Computed values

Compound; Symmetry; Method; Result
CoMnB; Fmmm; SevenNet-0 (machine-learned potential); cell volume per atom 8.9 A^3/atom
orthorhombic O4 S3 Y4; Amm2, no. 38; DFT (r2SCAN); E_form -3.19 eV atom⁻¹